Calculated properties

We ran M05 on orthorhombic Cu2CdSiS4 [Pmn21] and found that its theoretical largest spacing between adjacent energy levels near the Fermi level is 3.296 eV and its theoretical HOMO-LUMO gap is 3.296 eV. In the lab, it shows a band gap of 2.45 eV (wurtz-stannite, 300 K, indirect).

We ran DFT (r2SCAN) on a (010)-oriented orthorhombic GaAlS3 surface [Pnma] (slab thickness = 5.3 Å) and found that its theoretical energy gap is 2.7 eV.

When a neutral O vacancy (next to 3 Sc) in Y2LuScO6 [P-6m2] (30-atom cell, from the pure elements) is calculated with MACE-MPA-0+D3(BJ) (machine-learned potential), the defect formation enthalpy ΔHf is 6.2 eV.

When HfTe3Se [Ama2] is calculated with PET-OMAD-S (machine-learned potential), the transverse elastic wave velocity in the polycrystal is 1.873 km/s and the Debye temperature from elastic constants is 200.3 K.

We ran DFT (PBEsol) on Va_Zr^0 (next to 4 Hf and 8 Zr) in tetragonal HfZr6In [P4/mmm] (32 atoms/cell) and found that its near-Fermi-level density of states (DOS, window half-width ≈ 0.4 eV) is 1.216 states/eV per atom.

We ran HSE12s on a (010)-oriented monoclinic Rb2HOCl surface [P21/m] (slab thickness = 4.4 Å) and found that its theoretical minimum direct band gap is 4.744 eV.

When a (100)-oriented tetragonal CdSnZn2Te4 surface [I-4] (slab thickness = 13.0 Å) is calculated with r2SCAN+rVV10 (remark: doubtful: the cells may differ in a second way, such as a distortion that only some of them made, so their differences needn't come from the stated change), the valence band maximum below the vacuum level is 5.1 eV.

We ran hybrid DFT (HSE06) on Al_Ge (site 1 of 3) in monoclinic Ti3Nb3Ge4 [C2] (on 1 of 12 sublattice sites) and found that its near-Fermi-level density of states (DOS, window half-width ≈ 0.4 eV) is 0.318 states/eV per atom.

We ran DFT-LDA on a (10-11)-oriented hexagonal Ta2MoN3 surface [P-62m] (slab thickness = 9.7 Å) and found that its near-Fermi-level density of states (DOS, window half-width ≈ 0.2 eV) is 0.376 states/eV per atom.

We ran DFT (PBEsol) on Cl_Se in rhombohedral Pb4SSeTe2 [R-3m] (on 1 of 4 sublattice sites) (remark: doubtful) and found that its substitution energy E_sub is -0.2 eV.

When the (100) surface of CuInTe2 [Pmn21] (11.0 Å film) is calculated with DFT-LDA, the valence band maximum below the vacuum level is 4.8 eV.

We ran DFT (PBEsol) on the (100) surface of Rh2InSn [I4/mmm] (8.7 Å film) and found that its surface energy γ is 1.1 J/m2.

When a (0001) film of CrAl3 (about 9 Å thick, with In for the outermost Al) is calculated with DFT (PBEsol), the magnetization M is 0.5 Bohr magnetons per atom.

When a (101)-oriented tetragonal YCu4Al2 surface [I4/mmm] (slab thickness = 11.9 Å) is calculated with vdW-DF3-opt2, the electron work function is 4.9 eV.

We ran DFT (PBEsol) on the (001) surface of Co4Ni [Immm] (6.1 Å film) and found that its average nearest-neighbour interatomic distance is 2.359 Å, its slab thickness d between the centres of the outermost atoms is 4.692 Å and its minimum interatomic distance is 2.346 Å.

We ran DFT (r2SCAN) on Va_Sb^0 (site 3 of 7) in monoclinic In4Ga4PSb7 [Pm] (32-atom cell, μi = μi(pure element)) and found that its defect formation enthalpy ΔHf is 2.4 eV.

We ran hybrid DFT (HSE06) on the (100) surface of K2SnBr4 [C2/m] (18.6 Å film) and found that its valence band maximum below the vacuum level is 5.6 eV.

When Sn_Se (site 2 of 3) in wurtz-stannite Cu2CdSiSe4 (on 1 of 16 sublattice sites) is calculated with DFT-LDA (remark: doubtful: it includes the strain energy of another functional's geometry), the substitution energy E_sub is 2.2 eV.

When monoclinic MgV2P2O10 [C2/m] is calculated with PBEsol+DMFT, the maximum long-time d-shell magnetic moment in the paramagnetic phase is 1.032 μ_B and the largest instantaneous d-shell magnetic moment is 1.587 μ_B.

When a (010)-oriented monoclinic GaAl3P2Sb2 surface [Cm] (slab thickness = 8.2 Å) is calculated with r2SCAN+D3(BJ), the valence band maximum below the vacuum level is 5.4 eV.

When a (110)-oriented tetragonal FePt5Zn4 surface [P4/mmm] (slab thickness = 6.0 Å) is calculated with DFT (r2SCAN), the theoretical energy gap is 0.0 eV.

We ran r2SCAN+SOC on the (100) surface plane of tetragonal cerium disulfide (CeS2) [P4/nmm] (slab thickness = 12.0 Å) (remark: doubtful: it includes the strain energy of another functional's geometry) and found that its surface energy γ is 0.3 J/m2.

When triclinic Zn5HgS6 [P1] is calculated with DFT-LDA, the formation energy from the elements is -0.7 eV/atom.

We ran DFT (r2SCAN) on orthorhombic SrPb4Se4S [Immm] and found that its theoretical energy gap is 1.2 eV.